Calculated properties

We ran GGA-PBEsol on C hopping between interstitial positions in theta-TaN (P-6m2) (path: the lowest for long-range travel) (remark: a rival form or path lies close; a doubtful electronic state; not checked against measurements) and found that its diffusion barrier at -1.5% volume change under isotropic (hydrostatic) strain is 2.664 eV, its diffusion barrier at +1.5% volume change under isotropic (hydrostatic) strain is 2.744 eV, its migration energy at -2% biaxial strain in the (001) plane is 3.038 eV, its migration energy at +2% biaxial strain in the (001) plane is 2.419 eV, its migration energy at -1% strain under uniaxial stress along [100], most favorable orientation is 2.721 eV and its migration energy at +1% strain under uniaxial stress along [100], most favorable orientation is 2.585 eV.
We ran r²SCAN on Co hopping between interstitial positions in diamond cubic Si (Fd-3m) (path: the lowest for long-range travel, charge +1) (remark: this method missed its lab check) and found that its diffusion barrier at -1.5% volume change under isotropic (hydrostatic) strain is 0.672 eV, its diffusion barrier at +1.5% volume change under isotropic (hydrostatic) strain is 0.595 eV, its diffusion barrier with -2% equibiaxial strain applied in the (001) plane (most favourable orientation) is 0.661 eV, its diffusion barrier with +2% equibiaxial strain applied in the (001) plane (most favourable orientation) is 0.538 eV, its migration energy at -1% strain under uniaxial stress along [110], most favorable orientation is 0.640 eV and its migration energy at +1% strain under uniaxial stress along [110], most favorable orientation is 0.599 eV.
When migration of the Cu_{Ni}–Vac_{Ni} pair in fcc Ni (path: the lowest for long-range travel) is calculated with RPBE (remark: a rival form or path lies close; this method missed its lab check), the diffusion barrier at -1.5% volume change under isotropic (hydrostatic) strain is 1.106 eV, the diffusion barrier at +1.5% volume change under isotropic (hydrostatic) strain is 1.043 eV, the diffusion barrier with -2% equibiaxial strain applied in the (111) plane (most favourable orientation) is 1.112 eV, the diffusion barrier with +2% equibiaxial strain applied in the (111) plane (most favourable orientation) is 1.012 eV, the migration energy at -1% strain under uniaxial stress along [100], most favorable orientation is 1.039 eV and the migration energy at +1% strain under uniaxial stress along [100], most favorable orientation is 1.002 eV.
When V migration by the interstitial mechanism in 4H-SiC (P63mc) (path: the lowest for long-range travel within one plane, charge +2) is calculated with r²SCAN (remark: the supercell may bias an open shell's anisotropy; not checked against measurements), the diffusion barrier at -1.5% volume change under isotropic (hydrostatic) strain is 3.462 eV, the diffusion barrier at +1.5% volume change under isotropic (hydrostatic) strain is 3.258 eV, the migration energy at -2% biaxial strain in the (001) plane is 3.199 eV, the migration energy at +2% biaxial strain in the (001) plane is 3.427 eV, the migration energy at -1% strain under uniaxial stress along [100], most favorable orientation is 3.290 eV and the migration energy at +1% strain under uniaxial stress along [100], most favorable orientation is 3.340 eV.
We ran GGA-PBEsol on migration of the W_{Ru}–Vac_{Ru} pair in hexagonal close-packed Ru (path: the lowest for long-range travel) (remark: a rival form or path lies close; this method missed its lab check) and found that its diffusion barrier at -1.5% volume change under isotropic (hydrostatic) strain is 2.537 eV, its diffusion barrier at +1.5% volume change under isotropic (hydrostatic) strain is 2.358 eV, its migration energy at -2% biaxial strain in the (001) plane is 2.566 eV, its migration energy at +2% biaxial strain in the (001) plane is 2.278 eV, its migration energy at -1% strain under uniaxial stress along [100], most favorable orientation is 2.413 eV and its migration energy at +1% strain under uniaxial stress along [100], most favorable orientation is 2.385 eV.
When H hopping between interstitial positions in fcc Au (path: the lowest for long-range travel) is calculated with GGA-PBEsol (remark: this method missed its lab check), the diffusion barrier at -1.5% volume change under isotropic (hydrostatic) strain is 0.091 eV, the diffusion barrier at +1.5% volume change under isotropic (hydrostatic) strain is 0.120 eV, the diffusion barrier with -2% equibiaxial strain applied in the (111) plane (most favourable orientation) is 0.098 eV, the diffusion barrier with +2% equibiaxial strain applied in the (111) plane (most favourable orientation) is 0.117 eV, the migration energy at -1% strain under uniaxial stress along [100], most favorable orientation is 0.101 eV and the migration energy at +1% strain under uniaxial stress along [100], most favorable orientation is 0.104 eV.
When Ca hopping between interstitial positions in alpha-quartz SiO2 (path: the lowest for long-range travel along one line, charge +2) is calculated with r²SCAN (remark: not checked against measurements), the diffusion barrier at -1.5% volume change under isotropic (hydrostatic) strain is 0.182 eV, the diffusion barrier at +1.5% volume change under isotropic (hydrostatic) strain is 0.164 eV, the migration energy at -2% biaxial strain in the (001) plane is 0.239 eV, the migration energy at +2% biaxial strain in the (001) plane is 0.128 eV, the migration energy at -1% strain under uniaxial stress along [100], most favorable orientation is 0.199 eV and the migration energy at +1% strain under uniaxial stress along [100], most favorable orientation is 0.141 eV.
We ran r²SCAN on Mn hopping between interstitial positions in zinc-blende SiGe (an ordered alloy, path: the lowest for long-range travel, charge +1) (remark: not checked against measurements) and found that its diffusion barrier at -1.5% volume change under isotropic (hydrostatic) strain is 0.550 eV, its diffusion barrier at +1.5% volume change under isotropic (hydrostatic) strain is 0.458 eV, its diffusion barrier with -2% equibiaxial strain applied in the (001) plane (most favourable orientation) is 0.580 eV, its diffusion barrier with +2% equibiaxial strain applied in the (001) plane (most favourable orientation) is 0.456 eV, its migration energy at -1% strain under uniaxial stress along [110], most favorable orientation is 0.509 eV and its migration energy at +1% strain under uniaxial stress along [110], most favorable orientation is 0.469 eV.
When Mo migration by the vacancy mechanism in Mo (Im-3m) (path: a nearest-neighbour hop) is calculated with GGA-PBEsol (remark: this method missed its lab check), the diffusion barrier at -1.5% volume change under isotropic (hydrostatic) strain is 1.285 eV, the diffusion barrier at +1.5% volume change under isotropic (hydrostatic) strain is 1.289 eV, the diffusion barrier with -2% equibiaxial strain applied in the (110) plane (most favourable orientation) is 1.167 eV, the diffusion barrier with +2% equibiaxial strain applied in the (110) plane (most favourable orientation) is 1.174 eV, the migration energy at -1% strain under uniaxial stress along [100], most favorable orientation is 1.280 eV and the migration energy at +1% strain under uniaxial stress along [100], most favorable orientation is 1.282 eV.
When Fe migration by the interstitial mechanism in bixbyite In2O3 (Ia-3) (path: the lowest for long-range travel, charge +2) is calculated with r²SCAN (remark: a rival form or path lies close; the supercell may bias an open shell's anisotropy; not checked against measurements), the diffusion barrier at -1.5% volume change under isotropic (hydrostatic) strain is 0.720 eV, the diffusion barrier at +1.5% volume change under isotropic (hydrostatic) strain is 0.596 eV, the diffusion barrier with -2% equibiaxial strain applied in the (001) plane (most favourable orientation) is 0.773 eV, the migration energy at -1% strain under uniaxial stress along [110], most favorable orientation is 0.680 eV and the migration energy at +1% strain under uniaxial stress along [110], most favorable orientation is 0.634 eV.
When migration of the Ni_{Cu}–Vac_{Cu} pair in fcc Cu (path: the lowest for long-range travel) is calculated with GGA-PBEsol (remark: a rival form or path lies close; this method missed its lab check), the diffusion barrier at -1.5% volume change under isotropic (hydrostatic) strain is 1.162 eV, the diffusion barrier at +1.5% volume change under isotropic (hydrostatic) strain is 1.112 eV, the diffusion barrier with -2% equibiaxial strain applied in the (111) plane (most favourable orientation) is 1.176 eV, the diffusion barrier with +2% equibiaxial strain applied in the (111) plane (most favourable orientation) is 1.069 eV, the migration energy at -1% strain under uniaxial stress along [100], most favorable orientation is 1.105 eV and the migration energy at +1% strain under uniaxial stress along [100], most favorable orientation is 1.071 eV.
We ran r²SCAN on H migration by the interstitial mechanism in zinc-blende AlAs (F-43m) (path: the lowest for long-range travel, charge +1) (remark: not checked against measurements) and found that its diffusion barrier at -1.5% volume change under isotropic (hydrostatic) strain is 0.451 eV, its diffusion barrier at +1.5% volume change under isotropic (hydrostatic) strain is 0.548 eV, its diffusion barrier with +2% equibiaxial strain applied in the (001) plane (most favourable orientation) is 0.546 eV, its migration energy at -1% strain under uniaxial stress along [110], most favorable orientation is 0.453 eV and its migration energy at +1% strain under uniaxial stress along [110], most favorable orientation is 0.519 eV.
We ran r²SCAN on Ar hopping between interstitial positions in HfO2 (Pca2_1) (path: the lowest for long-range travel along one line, charge 0) (remark: not checked against measurements) and found that its diffusion barrier at -1.5% volume change under isotropic (hydrostatic) strain is 1.532 eV, its diffusion barrier at +1.5% volume change under isotropic (hydrostatic) strain is 1.529 eV, its migration energy at +2% biaxial strain in the (001) plane is 1.746 eV, its migration energy at -1% strain under uniaxial stress along [100] is 1.478 eV and its migration energy at +1% strain under uniaxial stress along [100] is 1.611 eV.
When C hopping between interstitial positions in body-centered cubic Nb (path: the lowest for long-range travel) is calculated with GGA-PBEsol (remark: this method makes the host too soft in shear; an unconfirmed saddle; this method missed its lab check), the diffusion barrier at -1.5% volume change under isotropic (hydrostatic) strain is 1.454 eV, the diffusion barrier at +1.5% volume change under isotropic (hydrostatic) strain is 1.425 eV, the diffusion barrier with -2% equibiaxial strain applied in the (110) plane (most favourable orientation) is 1.368 eV, the diffusion barrier with +2% equibiaxial strain applied in the (110) plane (most favourable orientation) is 1.476 eV, the migration energy at -1% strain under uniaxial stress along [100], most favorable orientation is 1.397 eV and the migration energy at +1% strain under uniaxial stress along [100], most favorable orientation is 1.470 eV.
We ran GGA-PBEsol on migration of the Nb_{Rh}–Vac_{Rh} pair in fcc Rh (path: the lowest for long-range travel) (remark: a rival form or path lies close; this method missed its lab check) and found that its diffusion barrier at -1.5% volume change under isotropic (hydrostatic) strain is 2.094 eV, its diffusion barrier at +1.5% volume change under isotropic (hydrostatic) strain is 1.936 eV, its diffusion barrier with -2% equibiaxial strain applied in the (111) plane (most favourable orientation) is 2.096 eV, its diffusion barrier with +2% equibiaxial strain applied in the (111) plane (most favourable orientation) is 1.821 eV, its migration energy at -1% strain under uniaxial stress along [100], most favorable orientation is 1.959 eV and its migration energy at +1% strain under uniaxial stress along [100], most favorable orientation is 1.885 eV.
We ran r²SCAN on Ti hopping between interstitial positions in monoclinic ZrO2 (P2_1/c) (path: the lowest for long-range travel along one line, charge +4) (remark: a rival form or path lies close; not checked against measurements) and found that its diffusion barrier at -1.5% volume change under isotropic (hydrostatic) strain is 2.284 eV, its migration energy at -2% biaxial strain in the (001) plane is 2.176 eV and its migration energy at -1% strain under uniaxial stress along [100] is 2.182 eV.
We ran r²SCAN on Zr migration by the interstitial mechanism in wurtzite AlN (P63mc) (path: the lowest for long-range travel within one plane, charge +2) (remark: not checked against measurements) and found that its diffusion barrier at -1.5% volume change under isotropic (hydrostatic) strain is 2.042 eV, its diffusion barrier at +1.5% volume change under isotropic (hydrostatic) strain is 2.146 eV, its migration energy at -2% biaxial strain in the (001) plane is 1.984 eV, its migration energy at +2% biaxial strain in the (001) plane is 2.154 eV, its migration energy at -1% strain under uniaxial stress along [100], most favorable orientation is 2.046 eV and its migration energy at +1% strain under uniaxial stress along [100], most favorable orientation is 2.087 eV.
We ran r²SCAN on Ru migration by the interstitial mechanism in BN (F-43m) (path: the lowest for long-range travel, charge +1) (remark: a rival form or path lies close; not checked against measurements) and found that its diffusion barrier at -1.5% volume change under isotropic (hydrostatic) strain is 2.233 eV, its diffusion barrier at +1.5% volume change under isotropic (hydrostatic) strain is 2.348 eV, its diffusion barrier with -2% equibiaxial strain applied in the (001) plane (most favourable orientation) is 2.347 eV, its diffusion barrier with +2% equibiaxial strain applied in the (001) plane (most favourable orientation) is 2.487 eV, its migration energy at -1% strain under uniaxial stress along [110], most favorable orientation is 2.342 eV and its migration energy at +1% strain under uniaxial stress along [110], most favorable orientation is 2.298 eV.
When N migration by the vacancy mechanism in θ-Al2O3 (C2/m) (path: the lowest for long-range travel along one line, on O's site, paired with a vacancy of O, charge +1) is calculated with r²SCAN (remark: a rival form or path lies close; not checked against measurements), the diffusion barrier at -1.5% volume change under isotropic (hydrostatic) strain is 2.883 eV, the diffusion barrier at +1.5% volume change under isotropic (hydrostatic) strain is 2.983 eV, the migration energy at -2% biaxial strain in the (001) plane is 2.566 eV, the migration energy at +2% biaxial strain in the (001) plane is 3.256 eV, the migration energy at -1% strain under uniaxial stress along [100] is 2.667 eV and the migration energy at +1% strain under uniaxial stress along [100] is 3.208 eV.
When migration of the Zn_{Ti}–Vac_{Ti} pair in C54 TiSi2 (path: the lowest for long-range travel along one line) is calculated with GGA-PBEsol (remark: a rival form or path lies close; not checked against measurements), the diffusion barrier at -1.5% volume change under isotropic (hydrostatic) strain is 3.989 eV, the diffusion barrier at +1.5% volume change under isotropic (hydrostatic) strain is 3.711 eV, the migration energy at -2% biaxial strain in the (001) plane is 4.094 eV, the migration energy at +2% biaxial strain in the (001) plane is 3.561 eV, the migration energy at -1% strain under uniaxial stress along [100] is 3.870 eV and the migration energy at +1% strain under uniaxial stress along [100] is 3.820 eV.
When Li hopping between interstitial positions in β-Ga2O3 (C2/m) (path: the lowest for long-range travel along one line, charge +1) is calculated with r²SCAN (remark: not checked against measurements), the diffusion barrier at -1.5% volume change under isotropic (hydrostatic) strain is 0.373 eV, the diffusion barrier at +1.5% volume change under isotropic (hydrostatic) strain is 0.344 eV, the migration energy at -2% biaxial strain in the (001) plane is 0.426 eV, the migration energy at +2% biaxial strain in the (001) plane is 0.291 eV, the migration energy at -1% strain under uniaxial stress along [100] is 0.377 eV and the migration energy at +1% strain under uniaxial stress along [100] is 0.342 eV.
We ran GGA-PBEsol on migration of the W vacancy in W (Im-3m) (path: a nearest-neighbour hop) (remark: this method missed its lab check) and found that its diffusion barrier at -1.5% volume change under isotropic (hydrostatic) strain is 1.777 eV, its diffusion barrier at +1.5% volume change under isotropic (hydrostatic) strain is 1.742 eV, its diffusion barrier with -2% equibiaxial strain applied in the (110) plane (most favourable orientation) is 1.646 eV, its diffusion barrier with +2% equibiaxial strain applied in the (110) plane (most favourable orientation) is 1.612 eV, its migration energy at -1% strain under uniaxial stress along [100], most favorable orientation is 1.757 eV and its migration energy at +1% strain under uniaxial stress along [100], most favorable orientation is 1.747 eV.
When Pt hopping between interstitial positions in HfZrO4 (Pc) (an ordered alloy, path: the lowest for long-range travel along one line, charge 0) is calculated with r²SCAN (remark: a rival form or path lies close; not checked against measurements), the diffusion barrier at -1.5% volume change under isotropic (hydrostatic) strain is 0.874 eV, the diffusion barrier at +1.5% volume change under isotropic (hydrostatic) strain is 0.861 eV, the migration energy at -2% biaxial strain in the (001) plane is 1.119 eV, the migration energy at +2% biaxial strain in the (001) plane is 0.656 eV, the migration energy at -1% strain under uniaxial stress along [100] is 0.952 eV and the migration energy at +1% strain under uniaxial stress along [100] is 0.789 eV.
We ran GGA-PBEsol on migration of the Ru_{Ir}–Vac_{Ir} pair in face-centered cubic Ir (path: the lowest for long-range travel) (remark: a rival form or path lies close; this method missed its lab check) and found that its diffusion barrier at -1.5% volume change under isotropic (hydrostatic) strain is 3.074 eV, its diffusion barrier at +1.5% volume change under isotropic (hydrostatic) strain is 2.832 eV, its diffusion barrier with -2% equibiaxial strain applied in the (111) plane (most favourable orientation) is 3.088 eV, its diffusion barrier with +2% equibiaxial strain applied in the (111) plane (most favourable orientation) is 2.642 eV, its migration energy at -1% strain under uniaxial stress along [100], most favorable orientation is 2.909 eV and its migration energy at +1% strain under uniaxial stress along [100], most favorable orientation is 2.780 eV.
We ran r²SCAN on C hopping between interstitial positions in tetragonal rutile SnO2 (path: the lowest for long-range travel along one line, charge +4) (remark: a rival form or path lies close; not checked against measurements) and found that its diffusion barrier at -1.5% volume change under isotropic (hydrostatic) strain is 0.808 eV, its diffusion barrier at +1.5% volume change under isotropic (hydrostatic) strain is 0.888 eV, its migration energy at -2% biaxial strain in the (001) plane is 0.487 eV, its migration energy at +2% biaxial strain in the (001) plane is 1.215 eV, its migration energy at -1% strain under uniaxial stress along [100], most favorable orientation is 0.880 eV and its migration energy at +1% strain under uniaxial stress along [100], most favorable orientation is 0.947 eV.
When N migration by the interstitial mechanism in MgO (Fm-3m) (path: the lowest for long-range travel, charge -1) is calculated with r²SCAN (remark: a rival form or path lies close; not checked against measurements), the diffusion barrier at -1.5% volume change under isotropic (hydrostatic) strain is 1.295 eV, the diffusion barrier at +1.5% volume change under isotropic (hydrostatic) strain is 1.250 eV, the diffusion barrier with -2% equibiaxial strain applied in the (001) plane (most favourable orientation) is 1.260 eV, the diffusion barrier with +2% equibiaxial strain applied in the (001) plane (most favourable orientation) is 1.196 eV, the migration energy at -1% strain under uniaxial stress along [110], most favorable orientation is 1.280 eV and the migration energy at +1% strain under uniaxial stress along [110], most favorable orientation is 1.207 eV.
We ran r²SCAN on H hopping between interstitial positions in diamond (C) (path: the lowest for long-range travel, charge -1) (remark: this method missed its lab check) and found that its diffusion barrier at -1.5% volume change under isotropic (hydrostatic) strain is 2.444 eV, its diffusion barrier at +1.5% volume change under isotropic (hydrostatic) strain is 2.481 eV, its diffusion barrier with -2% equibiaxial strain applied in the (001) plane (most favourable orientation) is 2.225 eV, its diffusion barrier with +2% equibiaxial strain applied in the (001) plane (most favourable orientation) is 2.394 eV, its migration energy at -1% strain under uniaxial stress along [110], most favorable orientation is 2.486 eV and its migration energy at +1% strain under uniaxial stress along [110], most favorable orientation is 2.457 eV.
We ran r²SCAN on Al hopping between interstitial positions in sinoite (Si2N2O) (path: the lowest for long-range travel along one line, charge +1) (remark: not checked against measurements) and found that its diffusion barrier at -1.5% volume change under isotropic (hydrostatic) strain is 0.728 eV, its diffusion barrier at +1.5% volume change under isotropic (hydrostatic) strain is 0.731 eV, its migration energy at -2% biaxial strain in the (001) plane is 0.907 eV, its migration energy at +2% biaxial strain in the (001) plane is 0.699 eV, its migration energy at -1% strain under uniaxial stress along [100] is 0.716 eV and its migration energy at +1% strain under uniaxial stress along [100] is 0.732 eV.
When F migration by the interstitial mechanism in Ta (Im-3m) (path: the lowest for long-range travel) is calculated with GGA-PBEsol (remark: this method missed its lab check), the diffusion barrier at -1.5% volume change under isotropic (hydrostatic) strain is 0.467 eV, the diffusion barrier at +1.5% volume change under isotropic (hydrostatic) strain is 0.409 eV, the diffusion barrier with -2% equibiaxial strain applied in the (110) plane (most favourable orientation) is 0.491 eV, the diffusion barrier with +2% equibiaxial strain applied in the (110) plane (most favourable orientation) is 0.437 eV, the migration energy at -1% strain under uniaxial stress along [100], most favorable orientation is 0.454 eV and the migration energy at +1% strain under uniaxial stress along [100], most favorable orientation is 0.484 eV.
When Si migration by the interstitial mechanism in zinc-blende GaP (F-43m) (path: the lowest for long-range travel, charge 0) is calculated with r²SCAN (remark: a rival form or path lies close; not checked against measurements), the diffusion barrier at -1.5% volume change under isotropic (hydrostatic) strain is 0.855 eV, the diffusion barrier at +1.5% volume change under isotropic (hydrostatic) strain is 0.947 eV, the migration energy at -1% strain under uniaxial stress along [110], most favorable orientation is 0.942 eV and the migration energy at +1% strain under uniaxial stress along [110], most favorable orientation is 0.975 eV.
When F hopping between interstitial positions in rutile GeO2 (P4_2/mnm) (path: the lowest for long-range travel along one line, charge -1) is calculated with r²SCAN (remark: a rival form or path lies close; not checked against measurements), the diffusion barrier at -1.5% volume change under isotropic (hydrostatic) strain is 0.128 eV, the diffusion barrier at +1.5% volume change under isotropic (hydrostatic) strain is 0.063 eV, the migration energy at -2% biaxial strain in the (001) plane is 0.144 eV, the migration energy at -1% strain under uniaxial stress along [100], most favorable orientation is 0.078 eV and the migration energy at +1% strain under uniaxial stress along [100], most favorable orientation is 0.061 eV.
When migration of the Te_{Ge}–Vac_{Ge} pair in diamond-cubic Ge (Fd-3m) (path: the lowest for long-range travel, charge -2) is calculated with r²SCAN (remark: this method missed its lab check), the diffusion barrier at -1.5% volume change under isotropic (hydrostatic) strain is 1.338 eV, the diffusion barrier at +1.5% volume change under isotropic (hydrostatic) strain is 1.341 eV, the diffusion barrier with -2% equibiaxial strain applied in the (001) plane (most favourable orientation) is 1.312 eV, the diffusion barrier with +2% equibiaxial strain applied in the (001) plane (most favourable orientation) is 1.333 eV, the migration energy at -1% strain under uniaxial stress along [110], most favorable orientation is 1.320 eV and the migration energy at +1% strain under uniaxial stress along [110], most favorable orientation is 1.314 eV.